First-principles data

MS-PBEl predicts that Pb substituting for W in hexagonal WC (P-6m2) (1 in 18) (remark: doubtful: it includes the strain energy of another functional's geometry) has a substitutional energy of 7.83 eV.
PBEsol+D3(BJ) predicts that Te substituting for S (2-fold site) in CuPS3 (P42/mnm) (1 in 24) (remark: doubtful: it includes the strain energy of another functional's geometry) has a substitutional energy of 1.22 eV.
PBEsol gives the point defect Cd_Cu in RbCu4Se3 (P4/mmm, No. 123) (1-in-16 replacement) a substitutional energy of -0.19 eV.
SOGGA gives the point defect Cl_O (site 4 of 8) in NbWV2O8 (Cm, No. 8) (1-in-24 replacement) (remark: doubtful: it includes the strain energy of another functional's geometry) a substitutional energy of 3.88 eV.
PBEsol predicts that the point defect Ti_Sc in Mg2ScTaO6 (R3, No. 146) (1-in-4 replacement) (remark: doubtful) has a substitutional energy of 2.21 eV.
PBEsol predicts that the point defect Mo_Ta (next to 6 Ir, 5 Si and 4 Ta) in ZrTa3Ir4Si4 (Pm, No. 6) (1-in-6 replacement) has a substitutional energy of 0.78 eV.
PBEsol gives the point defect Nb_Zr (14-fold site) in ZrCoSi2 (Immm, No. 71) (1-in-8 replacement) (remark: doubtful: it relaxed to a cell whose proportions differ from the given one's by over 8%) a substitutional energy of 1.66 eV.
PET-OMat-S (machine-learned potential) gives the point defect Nb_In in monoclinic InTaO4 (1-in-4 replacement) a substitutional energy of -0.60 eV.
PET-MAD-S 1.6 (machine-learned potential) predicts that the point defect Sc_Y in CaYPd5Si2 (P4/mmm, No. 123) (1-in-4 replacement) has a substitutional energy of 0.71 eV.
PET-MAD-S 1.6 (machine-learned potential) predicts that the point defect Ag_Cu in SrCu2Si2 (I4/mmm, No. 139) (1-in-10 replacement) has a substitutional energy of 0.32 eV.
r²SCAN predicts that the point defect S_O (site 3 of 4) in Y3BiO7 (Cmcm, No. 63) (1-in-28 replacement) has a substitutional energy of 3.75 eV.
PET-OMat-S (machine-learned potential) gives the point defect P_As in Ca2AlGeAs (P-1, No. 2) (1-in-6 replacement) a substitutional energy of -0.04 eV.
rVV10 gives the point defect N_S (site 2 of 6) in NbW3S6Te2 (P3m1, No. 156) (1-in-18 replacement) a substitutional energy of 1.68 eV.
PET-OMAD-S (machine-learned potential) predicts that the point defect Ge_C in MAX-phase Ta2GaC (1-in-8 replacement) has a substitutional energy of 4.35 eV.
HSE06 predicts that the point defect Cd_Mg (next to 3 Ag, 4 Au, 6 Mg and 1 Rh) in Mg4RhAu2Ag (R-3m, No. 166) (1-in-16 replacement) has a substitutional energy of 0.53 eV.
r²SCAN gives the point defect P_Se (site 1 of 7) in Cd5Zn2Se7 (Cm, No. 8) (1-in-21 replacement) a substitutional energy of 2.22 eV.